crystal	space group	system	theory	remark	result	experiment
NbO4Zr	P-4m2	-	GGA-PBEsol	-	electronic DOS in a window of about ±0.2 eV centered on the Fermi energy 0.634 states/eV per atom	-
MoNa2O6Sn	R-3	-	GGA-PBEsol	without LO-TO splitting	top zone-centre optical mode 864 1/cm	-
Cd3Hg3Be5ZnS12	P31m	-4.5% biaxial strain in the (0001) plane, other dimensions held	r²SCAN	-	calculated lowest direct band-gap energy E_dir 1.013 eV	-
In2GeSnO7	Cm	-	MACE-MPA-0+D3(BJ) (machine-learned potential)	-	B0 99 GPa	-
F4LiV	I41md	-	GGA-PBE	doubtful	electronic DOS in a window of about ±0.4 eV centered on the Fermi energy 0.498 states/eV per atom; spin polarization P close to the Fermi level 100 %	-
C2HfP3Zr4	R-3m	-	TPSS	-	electronic DOS in a window of about ±0.2 eV centered on the Fermi energy 0.341 states/eV per atom	-
HfO8TiZr2	Cm	-	r²SCAN	-	me* 1.06 m_0	-
GeNi8Si7	Pm	+2% biaxial strain in the (100) plane	GGA-PBEsol	-	lattice parameter a 5.452 Å; b 3.396 Å; unit-cell parameter c 10.55 Å; ρ 6.280 g/cm3; average nearest-neighbour interatomic distance 2.288 Å; smallest first-neighbour distance of germanium 2.340 Å	-
delta-tungsten mononitride	P-6m2	-	r²SCAN	-	electronic DOS in a window of about ±0.2 eV centered on the Fermi energy 0.483 states/eV per atom; mean carrier speed at the Fermi energy 7.413 10⁵ m/s	-
Ag2Cu3PdSn2	Pm	-1.6% uniaxial strain along [100]	GGA-PBE	-	lattice parameter a 4.981 Å; b 4.618 Å; unit-cell parameter c 5.725 Å; ρ 9.461 g/cm3; average nearest-neighbour interatomic distance 2.765 Å; smallest first-neighbour distance of palladium 2.787 Å	-
N5NbZr4	Immm	-	r²SCAN	-	ρ 7.434 g/cm3; average nearest-neighbour interatomic distance 2.264 Å; lattice parameter a 3.218 Å; b 4.553 Å; unit-cell parameter c 16.09 Å; Nb-site bond length averaged over the 6 nearest neighbours 2.269 Å	-
GST225	Cm	-	PET-OMAD-S (machine-learned potential)	-	ΔHf -0.07 eV per atom	Ge2Sb2Te5 (layered tetradymite-like, P-3m1): formation enthalpy -96.16 kJ/mol (298 K, silver-saturated, extrapolated from 455-505 K, EMF of galvanic cells)
BiVS4	P-6m2	+2.4% uniaxial strain along [11-20]	LDA	-	net spin moment 0.09 μ_B/atom	-
Cd2Zn	I4/mmm	-	PET-OMAD-S (machine-learned potential)	-	ΔHf 0.05 eV per atom	-
barium diselenide	I4/mmm	-	PBE+D3(BJ)	-	wavenumber of the lowest-lying optical phonon at the Brillouin zone centre (negative if imaginary) 46.83 1/cm	-
Cl6GaSc	R3	-	GW (G0W0@PBE)	-	calculated Eg 5.81 eV	-
SeSn2Te	P4/mmm	on the lattice of Ge2SeTe	HSEsol	-	calculated Eg 0.00 eV	-
Na5Cl4Br	R-3m	-2.25% biaxial strain in the (0001) plane	optB88-vdW	-	volume 22.5 Å^3/atom	-
GeCTe4	C2	-	GGA-PBE	-	smallest first-neighbour distance of germanium 2.629 Å; first-shell Ge bond distance (max.) 2.748 Å	-
SnCd2Se2Te	P-3m1	-	GGA-PBEsol	-	ρ 6.913 g/cm3; average nearest-neighbour interatomic distance 2.896 Å; lattice parameter a 4.172 Å; unit-cell parameter c 10.02 Å; Cd-site bond length averaged over the 6 nearest neighbours 2.917 Å	-
InGaS2	-	sheet	HSE06@PBE	-	calculated Eg 2.96 eV	-
S5SeW3	Cm	-	r2SCAN+D3(BJ)-ATM	without LO-TO splitting	top zone-centre optical mode 430 1/cm	-
Al5Ga3N8	Cm	-0.5% biaxial strain in the (001) plane	HSE06@PBE	-	calculated lowest direct band-gap energy E_dir 4.640 eV	-
SSe5Sn2Ti	P3m1	-1.5% uniaxial strain along [11-20]	MS2	-	calculated lowest direct band-gap energy E_dir 0.441 eV	-